Ni5 Sr2 Zn12 (R-3m, #166), compare: elements by RPBE => RPBE equilibrium volume 16.51 Å^3/atom, RPBE formation energy -0.205 eV/atom
Hf4 N4 Ta1 (I4/m, #87), compare: mixture by RPBE => RPBE equilibrium volume 12.90 Å^3/atom, RPBE formation energy -1.268 eV/atom